First-principles data

## the reaction Ru(chd)(CO)3* + O* → Ru(cyclo[CH2CHCHCHCHCH])(CO)3* + OH* on Ru(0001) precovered with 5.0 O per nm², 1.59 nm² cell, chd: 1,3-cyclohexadiene
RPBE//rev-vdW-DF2 results
remark: the clean surface's cell may differ in width
change in apparent activation energy relative to the clean surface, both measured from the gas phase: 0.90 eV